According to DFT-r2SCAN, intermetallic Ba<sub>8</sub>CuGa<sub>2</sub> [#12] has a smallest interatomic separation of 3.373 angstrom.
According to rVV10, a sheet of HfSSe<sub>3</sub>Ti [#12] (2 monolayers) has a cleavage energy of 0.42 J m⁻².
At the PET-OMat-S (machine-learned potential) level, substitutional Te on the S site (Te<sub>S</sub>) (next to 1 Hg and 3 Zn) in HgSSeZn [#8] (substituted fraction x = 1/9) shows a substitutional energy of 0.21 eV.
At the r²SCAN+SOC level, substitutional K on the Ta site (K<sub>Ta</sub>) in WC-type tantalum(III) nitride (substituted fraction x = 1/18) (remark: doubtful: it includes the strain energy of another functional's geometry) shows a substitutional energy of 7.43 eV.
At the DFT-PBEsol level, barium copper oxide (BaCuO<sub>4</sub>) [#2] (remark: without LO-TO splitting) shows a highest optical phonon frequency at Γ of 1191 cm-1.
At the DFT-r2SCAN level, a neutral Zn vacancy (V<sub>Zn</sub>) in Cd<sub>2</sub>SeTe<sub>2</sub>Zn [#119] (30-atom supercell) shows an average displacement of first-nearest-neighbor atoms away from the defect site of -0.148 angstrom and a maximum host-atom displacement of 0.153 angstrom.
According to TASK, a neutral In vacancy (9-fold site) in La3NiIn5 [P31m] (27-atom cell) has a density of states within about 0.4 eV of the Fermi energy of 0.408 states/eV per atom.
According to DFT-r2SCAN, an intermetallic Pd<sub>4</sub>Au<sub>3</sub>Sn(100) slab [#139] (10.4 Å thin film) has a density of states within about 0.2 eV of the Fermi energy of 0.302 states/eV per atom.
At the DFT-PBEsol level, an ordered Ba<sub>0.5</sub>Ca<sub>0.5</sub>As(11-20) slab [#187] (14.2 Å thin film) shows a workfunction of 2.72 eV.
At the r²SCAN+SOC level, the (100) face of calcium gold gallium germanide (CaAu<sub>2</sub>GaGe) [#129] (8.6 Å thin film) shows a surface energy of 0.91 J m⁻².
According to DFT (LDA), a neutral Ga-on-In antisite in InGa2As3 [Pmm2] (24-atom cell, from the pure elements) (remark: doubtful: it includes the strain energy of another functional's geometry) has an energy of formation of -0.11 eV.
At the TASK level, a sheet of ordered Sb<sub>2</sub>S<sub>0.5</sub>Te<sub>2.5</sub> (remark: doubtful) shows an ionization potential (IP) of 4.81 eV.
According to PET-OMat-S (machine-learned potential), intermetallic Ir<sub>2</sub>Ni<sub>3</sub> [#166] has a K<sub>0</sub> of 242 GPa.
At the HSE12s level, the (100) surface of NaLaTiO4 [P4/nmm] (5.6 Å film) shows a CBM depth below vacuum of 1.34 eV.
At the r²SCAN+D3(BJ) level, a sheet of BrO<sub>2</sub>U [#63] (2 monolayers) shows an ionization potential (IP) of 6.08 eV.
According to DFT-HSE06, the (001) surface of Pd2Au2Al [I4/mmm] (9.0 Å film) has a computed bandgap of 0.00 eV.
At the DFT-PBEsol level, an AlAs<sub>2</sub>In<sub>2</sub>Sb(100) slab [#119] (6.5 Å thin film) (remark: doubtful) shows a workfunction of 4.69 eV.
At the DFT-r2SCAN level, the (010) face of calcium sulfide (Ca<sub>6</sub>S<sub>5</sub>) [#12] (17.9 Å thin film) shows a surface energy of 0.99 J m⁻².
According to DFT-PBEsol, the (0001) surface of D019 MoCo3 [P63/mmc] (4.0 Å film) has a net magnetization of 0.49 Bohr magnetons per atom.
At the SevenNet-0+D3(BJ) (machine-learned potential) level, a neutral I vacancy (V<sub>I</sub>) (5-fold site) in lithium tin iodide (Li<sub>2</sub>SnI<sub>4</sub>) [#2] (supercell size: 35 atoms, reference: pure elements) shows an energy of formation of 1.82 eV.
According to DFT-PBEsol, intermetallic Mo<sub>2</sub>Ru<sub>5</sub> [#166] has a density of states within about 0.4 eV of the Fermi energy of 1.113 states/eV per atom.
According to DFT-HSE06, a (11-20) film of titanium(II) selenide (roughly 8 Å in thickness, outermost Se sites occupied by Te) has a computed bandgap of 0.00 eV.
According to r²SCAN+SOC, the (0001) face of platinum telluride (Pt<sub>2</sub>Te) [#194] (8.7 Å thin film) has a surface energy of 2.04 J m⁻².
At the r²SCAN+SOC level, a neutral W interstitial in TaWMoP3 [R3] (24-atom cell, from the pure elements) (remark: doubtful: it includes the strain energy of another functional's geometry) shows an energy of formation of 8.27 eV.
According to DFT-r2SCAN, the (11-20) surface of TaVMoC2 [R3m] (7.6 Å film) has a surface energy of 3.20 J m⁻².
According to DFT (LDA), a neutral Ca vacancy (V<sub>Ca</sub>) (14-fold site) in intermetallic Ca<sub>3</sub>Ni<sub>2</sub>Ga<sub>3</sub> [#2] (32-atom supercell) has a density of states within about 0.4 eV of the Fermi energy of 0.582 states/eV per atom.
According to DFT-PBEsol, intermetallic Ru<sub>4</sub>Ni<sub>3</sub> [#12] has a density of states within about 0.2 eV of the Fermi energy of 1.100 states/eV per atom.
According to DFT (LDA), Hf5TiNbN7 [R3m] has a density of states within about 0.4 eV of the Fermi energy of 0.345 states/eV per atom.
At the DFT-r2SCAN level, the (010) face of silver gold sulfide (Ag<sub>3</sub>AuS<sub>2</sub>) [#72] (12.7 Å thin film) shows a CBM depth below vacuum of 3.46 eV.
At the DFT-r2SCAN level, substitutional S on the Cl site (S<sub>Cl</sub>) in BaCl<sub>2</sub>O<sub>6</sub> [#43] (substituted fraction x = 1/8) shows a computed width of the largest electronic gap close to E<sub>F</sub> of 3.172 eV and a computed gap between the highest occupied and lowest unoccupied levels of 1.989 eV.
According to DFT-PBEsol, HgSeTe<sub>4</sub>Zn<sub>4</sub> [#160] has an elastic constant C<sub>44</sub> of 18.92 GPa, a Poisson's ratio (Voigt–Reuss–Hill average) of 0.314, a longitudinal sound velocity v<sub>l</sub> (polycrystalline) of 3.531 km/s, a v<sub>t</sub> (polycrystal) of 1.837 km/s and an elastic-constant Debye temperature T<sub>D</sub> of 201.5 K.
According to DFT-HSE06, the (111) face of magnesium indium nitride (Mg<sub>6</sub>In<sub>2</sub>N) [#225] (5.1 Å thin film) has a computed bandgap of 0.00 eV.